First-principles data

r2SCAN+rVV10 gives the (010) surface of orthorhombic CrMoAs₂ (Pmc2₁) (18.7 Å film) an E_surf of 2.63 J/m^2.
r²SCAN predicts that tetragonal Sc₂RuCo (P4/mmm) has an E_f of -0.43 eV/atom.
PBEsol gives rhombohedral K₄ZnSb₂ (R3̄m) an elastic constant C33 of 34.58 GPa, an elastic constant C44 of 2.65 GPa, a polycrystalline Poisson's ratio ν (Hill average) of 0.313, a longitudinal sound speed in the polycrystalline material of 2.833 km/s, an aggregate shear-wave velocity VS of 1.479 km/s and a θD from the mean sound velocity of 142.2 K.
r²SCAN predicts that the neutral Ta_Ti defect in tetragonal Ti₂Ta₅Nb (I4/mmm) (32-atom cell) has a density of states within about 0.4 eV of the Fermi energy of 1.415 states/eV per atom.
PET-OMat-S (machine-learned potential) gives tetragonal Zr₂Nb₂CN (P4mm) an elastic constant C44 of 74.80 GPa and a polycrystalline Poisson's ratio ν (Hill average) of 0.285.
r²SCAN predicts that orthorhombic Ba₂Ag₄SbAs₃ (C222) has a density of states within about 0.4 eV of the Fermi energy of 0.288 states/eV per atom.
r²SCAN predicts that a neutral V-on-Ru antisite in VRu2Zn (P4/mmm) (32-atom cell) has a mean radial displacement of the defect's first coordination shell (positive outward) of 0.007 Å and a maximum displacement of a host atom from its unrelaxed position of 0.054 Å.
r²SCAN predicts that the neutral V_Ga defect (site 1 of 5) in monoclinic Ga₅AlN₅As (Cm) (36-atom cell) has a density of states within about 0.4 eV of the Fermi energy of 0.172 states/eV per atom.
optB88-vdW gives the (101̄1) surface of trigonal Pt₂Ag (P3̄m1) (13.6 Å film) (remark: doubtful: it includes the strain energy of another functional's geometry) an E_surf of 1.73 J/m^2.
AM05 predicts that the (110) surface of cubic TaPtCuZn (F4̄3m) (13.0 Å film) has a density of states within about 0.2 eV of the Fermi energy of 0.585 states/eV per atom.
rVV10 predicts that a neutral Mo-on-Cu antisite (next to 9 Al and 3 Mo) in NbMoCu2Al8 (P312) (36-atom cell, from the pure elements) (remark: doubtful: it includes the strain energy of another functional's geometry) has a defect formation enthalpy ΔHf of -0.96 eV.
r2SCAN+D3(BJ) gives the neutral V_W defect (6-fold site) in triclinic Ta₂W₂S₇Te (P1) (24-atom cell) (remark: doubtful: the cell, or its vacuum, may be too small for this result) a mean radial displacement of the defect's first coordination shell (positive outward) of 0.134 Å and a maximum displacement of a host atom from its unrelaxed position of 0.629 Å.
LDA predicts that the W_Re defect in cubic ReSTe (F4̄3m) (1 in 16) (remark: doubtful: it includes the strain energy of another functional's geometry) has an energy of substitution of -0.74 eV.
PET-MAD-S 1.6+D3(BJ) (machine-learned potential) gives the (101̄0) surface of hexagonal FrSnAs (P6₃mc) (11.0 Å film) an E_surf of 0.54 J/m^2.
LDA gives the neutral V_Si defect (site 1 of 5) in monoclinic Ge₆Si₅C (Pm) (72-atom cell, from the pure elements) (remark: doubtful: it includes the strain energy of another functional's geometry) a defect formation enthalpy ΔHf of 1.89 eV.
PBEsol gives tetragonal YScAg₄ (P4/mmm) an elastic constant C33 of 162.4 GPa, an elastic constant C44 of 47.01 GPa and a polycrystalline Poisson's ratio ν (Hill average) of 0.315.